HSE06 gives SnZnScMg (F4̄3m, cubic) a lowest ω_opt(Γ) (< 0 if imaginary) of 115.4 cm-1. r2SCAN gives Sc₄PSe₃ (Pm3̄m, cubic) ((111) plane strained biaxially by +1%) a lowest ω_opt(Γ) (< 0 if imaginary) of 80.97 cm-1. PBEsol gives Mg₄Si₃GeN₈ (P1, triclinic) (+2.4% [010] uniaxial strain, lateral dimensions fixed) a lowest ω_opt(Γ) (< 0 if imaginary) of 185.6 cm-1, an average electronic part of the relative permittivity of 4.610 and a mean long-wavelength refractive index of 2.147. r2SCAN gives TaLaCa₂O₆ (P2₁/c, monoclinic) a lowest ω_opt(Γ) (< 0 if imaginary) of -26.00 cm-1, an average electronic part of the relative permittivity of 4.150 and a mean long-wavelength refractive index of 2.037. r2SCAN gives GaCo₂Ti₃ (P4/mmm, tetragonal) a lowest ω_opt(Γ) (< 0 if imaginary) of 90.99 cm-1. r2SCAN gives AuAgCs₂Te₂ (P6̄m2, hexagonal) (+0.5% strain applied along the [0001] axis) a lowest ω_opt(Γ) (< 0 if imaginary) of 30.39 cm-1. rVV10 gives NaH₂I (P2₁/m, monoclinic) a lowest ω_opt(Γ) (< 0 if imaginary) of -90.94 cm-1. HSE06 predicts that Zn₃CdSe₂Te₂ (R3m, rhombohedral) (+0.75% strain applied along the [112̄0] axis) has a lowest ω_opt(Γ) (< 0 if imaginary) of 30.52 cm-1. PBEsol gives Al₃InSbAs₃ (P3m1, trigonal) (under biaxial strain of +3% in the (101̄0) plane, other dimensions fixed) a lowest ω_opt(Γ) (< 0 if imaginary) of 40.36 cm-1. HSEsol predicts that ZnCoRuHf (F4̄3m, cubic) has a lowest ω_opt(Γ) (< 0 if imaginary) of 178.2 cm-1. r2SCAN gives alpha′-Ga₂S₃ (Cc, monoclinic) (-0.5% strain applied along the [010] axis) a lowest ω_opt(Γ) (< 0 if imaginary) of 73.60 cm-1. r2SCAN+D3(BJ) gives Zr₃S₂Se₄ (P3̄m1, trigonal) ((0001) plane strained biaxially by +2%) a lowest ω_opt(Γ) (< 0 if imaginary) of 20.79 cm-1. AM05 predicts that B2 CoAl (Pm-3m) (+1% biaxial strain in the (111) plane) has a lowest ω_opt(Γ) (< 0 if imaginary) of 330.0 cm-1. r2SCAN gives ZnCd₂MgSe₄ (P3m1, trigonal) a lowest ω_opt(Γ) (< 0 if imaginary) of 28.53 cm-1, a lattice thermal conductivity at room temperature, averaged over x, y and z of 4.942 W/m·K, a κ_lat ⊥ c at room temperature of 5.417 W/m·K and a mean phonon thermal conductivity κ_ph at room temperature, excluding phonon-isotope scattering of 5.072 W/m·K. PBEsol gives Pd₃Pt₆ScY₂ (C2/m, monoclinic) ((010) plane strained biaxially by +1.5%) a lowest ω_opt(Γ) (< 0 if imaginary) of 68.76 cm-1. LDA gives AlMn (Pm3̄m, cubic) ((110) plane strained biaxially by -0.8%) a lowest ω_opt(Γ) (< 0 if imaginary) of 350.1 cm-1.